Calculated properties

hybrid DFT (HSE06) run on B8As7P [P3m1] (remark: doubtful: it includes the strain energy of another functional's geometry) finished: alloy formation enthalpy from the P63mc parent compounds BP and BAs = 5.562 meV per atom
HSE06@PBE run on YGaN2 [P-4m2, No. 115] finished: computed lowest direct bandgap = 2.870 eV
hybrid DFT (HSE06) run on ordered ScAl0.5Ga0.5 [P4/mmm, No. 123], same cell size and shape as Sc2ZnGa finished: computed band gap = 0.00 eV
r²SCAN+SOC run on beta-HfMo2O8, +2% biaxial strain parallel to (001) finished: computed band gap = 3.28 eV
DFT (r2SCAN) run on IrCoSi2 [P21, No. 4] finished: volume per atom = 12.0 A^3/atom
SevenNet-0 (machine-learned potential) run on Y3RuZn2 [P4/mmm, No. 123] finished: volume per atom = 22.0 A^3/atom
DFT (PBEsol) run on AgGa4AlS8 [P-42m] (remark: without LO-TO splitting) finished: highest Γ-point phonon frequency = 435 cm-1
DFT (PBEsol) run on Sc4Ga2N [I4/mmm, No. 139] finished: bulk modulus = 93 GPa
DFT (PBEsol) run on Hg4Zn2S3Se3 [P3m1, No. 156], (0001) in-plane biaxial strain of -2.25%, no out-of-plane cell relaxation (remark: without LO-TO splitting) finished: highest Γ-point phonon frequency = 334 cm-1
MACE-MPA-0 (machine-learned potential) run on LaFeMoC2 [I-4m2] finished: volume per atom = 14.2 A^3/atom
hybrid DFT (HSE06) run on chalcopyrite AgGaTe2, +1.5% biaxial strain parallel to (110) finished: unit-cell edge length a = 6.391 angstrom, lattice parameter c = 12.33 angstrom, calculated density = 5.712 g/cm^3, average nearest-neighbor distance ⟨d_NN⟩ = 2.690 angstrom, shortest Te nearest-neighbour distance = 2.651 angstrom, maximum distance from Te to its first-shell neighbors = 2.827 angstrom [expt.: unstrained AgGaTe2 (chalcopyrite, I-42d): a = 6.301, c = 11.96 Å (298 K), density 6.05 g/cm³ (X-ray)]
DFT (r2SCAN) run on SrAl2C2 [P-3m1, No. 164] finished: unit-cell edge length a = 3.519 angstrom, lattice parameter c = 6.587 angstrom, calculated density = 3.894 g/cm^3, average nearest-neighbor distance ⟨d_NN⟩ = 2.237 angstrom
DFT (PBEsol) run on YCu2As2 [P-3m1, No. 164] (remark: without LO-TO splitting) finished: highest Γ-point phonon frequency = 229 cm-1
RPA@r²SCAN run on VNi [Cmmm, No. 65] (remark: doubtful: it includes the strain energy of another functional's geometry) finished: formation energy per atom = -0.08 eV per atom
optB88-vdW run on ScInY2N4 [C2/m, No. 12] finished: computed lowest direct bandgap = 1.482 eV
PBEsol+DMFT run on FeRuIr6 [Cmmm] (remark: not the ground state) finished: computed band gap = 0.00 eV
DFT (PBEsol) run on Sn2PbSi [C2, No. 5] finished: formation energy per atom = 0.19 eV per atom
EAM (force field) run on AgTi4 [I4/mmm] finished: volume per atom = 17.9 A^3/atom
WC run on InAl5As3P3 [P3m1] finished: electron effective mass = 0.33 m₀
PET-MAD-S 1.6 (machine-learned potential) run on Cu3TaS2Te2 [Cmm2, No. 35], under uniaxial strain of -3% in the [010] direction finished: volume per atom = 23.2 A^3/atom
DFT (PBEsol) run on ZrFe4Pd [F-43m, No. 216] finished: volume per atom = 13.0 A^3/atom
LDA (VWN) run on ZrAl [Pnma, No. 62] finished: near-Fermi-level density of states (DOS, window half-width ≈ 0.2 eV) = 0.498 states/eV per atom
DFT (r2SCAN) run on B2NAs [Pmn21] finished: volume per atom = 9.5 A^3/atom
DFT (PBEsol) run on Mn2IrGe [P4/mmm, No. 123] finished: bulk modulus = 226 GPa